Q: What does LAK ΔSCF on r2SCAN geometries give for an In atom (neighbours O at 2.07, 2.09, 2.18, 2.23 and 2.59 Å; H at 1.83 Å; nearest metal Ga at 3.11 Å; 1.83 Å from the defect) at interstitial H (charge -1; as H on metal; nearest metals In at 1.8 Å, Zn at 2.0 Å, In at 2.2 Å, In at 2.7 Å and Zn at 2.8 Å) in amorphous InGaZnO4 (remark: not checked against measurements; a learned potential made the glass; usually not the lowest form at this charge; without the cell's charged background, about 0.2 eV higher per unit of positive charge)?
A: The In 3d core-level shift (CLS) from the mean In binding energy in the pristine film is -0.49 eV.